Crystal; Case; Functional; Remark; Polar displacement in the film's middle as a share of the bulk's (along the bulk's direction) [%]; Polar displacement of the cations relative to the anions in the film's middle (in-plane magnitude) [Å]
polar o-phase (Pca21) HfO₂ (100) film with 6 layers of metal ions and vacuum on both sides; polar axis c, with 2 NH3 taken up on each face per 25 Å² cell; r2SCAN+rVV10; "not checked against measurements; it may have no barrier to the lower form; only metastable"; 84; 0.243